{"compound": "alpha-germanium nitride", "system": "B_Ge center (site 2 of 2), substituted fraction x = 1/12", "method": "r2SCAN+D3(BJ)", "net spin magnetization integrated over the cell [μ_B]": 1, "largest atomic spin magnetic moment [μ_B]": 0.278}
{"compound": "hexagonal RbAlPH", "space_group": "P6_3mc", "system": "Sn_P center, substituted fraction x = 1/18", "method": "PBEsol", "net spin magnetization integrated over the cell [μ_B]": 1, "largest atomic spin magnetic moment [μ_B]": 0.236}
{"compound": "tetragonal Cd2SSe", "space_group": "P-4m2", "system": "P_Se center, substituted fraction x = 1/8", "method": "r2SCAN+D3(BJ)", "remark": "doubtful", "net spin magnetization integrated over the cell [μ_B]": 0.333, "largest atomic spin magnetic moment [μ_B]": 0.120}
{"compound": "orthorhombic SrCuInS3", "space_group": "Cmcm", "system": "As_S center (6-fold site), substituted fraction x = 1/18", "method": "PBEsol", "remark": "doubtful", "net spin magnetization integrated over the cell [μ_B]": 0.151, "largest atomic spin magnetic moment [μ_B]": 0.021}
{"compound": "chalcopyrite silver thiogallate", "space_group": "I-42d", "system": "Pd_Ag center, 25% Pd-doped", "method": "TASK", "net spin magnetization integrated over the cell [μ_B]": 1, "largest atomic spin magnetic moment [μ_B]": 0.622}
{"compound": "3R-YCuO2", "system": "Sn_Y center, substituted fraction x = 1/7", "method": "LDA+U", "net spin magnetization integrated over the cell [μ_B]": 0.910, "largest atomic spin magnetic moment [μ_B]": 0.211}
{"compound": "triclinic Ba2MnAs2O8", "space_group": "P-1", "system": "Sn_As center, substituted fraction x = 1/4", "method": "r2SCAN+rVV10", "net spin magnetization integrated over the cell [μ_B]": 9, "largest atomic spin magnetic moment [μ_B]": 4.176}
{"compound": "orthorhombic Ga5AlN6", "space_group": "Pmm2", "system": "Hg_Ga center (site 1 of 3), substituted fraction x = 1/20", "method": "SOGGA11", "remark": "doubtful: the moment doesn't fit the electron count, so bands are partly filled on this k-mesh", "net spin magnetization integrated over the cell [μ_B]": 0.715, "largest atomic spin magnetic moment [μ_B]": 0.120}
{"compound": "tetragonal Sr2Cu2SSeF2", "space_group": "P4mm", "system": "neutral V_F center, 32-atom supercell", "method": "r2SCAN+D3(BJ)", "net spin magnetization integrated over the cell [μ_B]": 1, "largest atomic spin magnetic moment [μ_B]": 0.035}
{"compound": "cubic Cs2InCrI6", "space_group": "Fm-3m", "system": "neutral V_In center, 40-atom supercell", "method": "mBEEF", "remark": "not the ground state; doubtful: the moment doesn't fit the electron count, so bands are partly filled on this k-mesh", "net spin magnetization integrated over the cell [μ_B]": 12.25, "largest atomic spin magnetic moment [μ_B]": 3.363}
{"compound": "trigonal Bi2Se2ClI", "space_group": "P3m1", "system": "Ge_Bi center (6-fold site), substituted fraction x = 1/8", "method": "r2SCAN+D3(BJ)", "net spin magnetization integrated over the cell [μ_B]": 1, "largest atomic spin magnetic moment [μ_B]": 0.233}
{"compound": "hexagonal CaSO4 (calcium sulfate)", "space_group": "P6_422", "system": "substitutional vanadium impurity at the sulfur site, substituted fraction x = 1/6", "method": "r²SCAN", "net spin magnetization integrated over the cell [μ_B]": 1, "largest atomic spin magnetic moment [μ_B]": 0.203}
{"compound": "CuRhF6", "space_group": "P-31c", "system": "O substituting for F, 8.33% O", "method": "r2SCAN+D3(BJ)", "remark": "doubtful: the cells may be in different spin or electronic states, so their differences needn't come from the stated change", "net spin magnetization integrated over the cell [μ_B]": 3, "largest atomic spin magnetic moment [μ_B]": 0.900}
{"compound": "orthorhombic CuInHfO4", "space_group": "Pmc2_1", "system": "Ti_Hf center, substituted fraction x = 1/4", "method": "HSEsol", "net spin magnetization integrated over the cell [μ_B]": 0.222, "largest atomic spin magnetic moment [μ_B]": 0.095}
{"compound": "monoclinic SrCa3Hf4O12", "space_group": "Pm", "system": "Sb_Ca center (site 2 of 3), substituted fraction x = 1/6", "method": "r2SCAN+rVV10", "net spin magnetization integrated over the cell [μ_B]": 1, "largest atomic spin magnetic moment [μ_B]": 0.182}
{"compound": "Li2TiF6", "space_group": "P42/mnm", "system": "O substituting for F (site 1 of 2), 8.33% O", "method": "SCAN+rVV10", "net spin magnetization integrated over the cell [μ_B]": 1, "largest atomic spin magnetic moment [μ_B]": 0.751}